We ran r2SCAN on Y3ScAu2 (Pmc21) and found that its Sc–Au nearest-neighbor distance is 2.82 Å and its Y–Au nearest-neighbor distance is 2.85 Å.
We ran r2SCAN on Sr4WN4Cl2 (P21/m) and found that its W–N nearest-neighbor distance is 1.86 Å, its Sr–N nearest-neighbor distance is 2.49 Å and its Sr–Cl nearest-neighbor distance is 2.96 Å.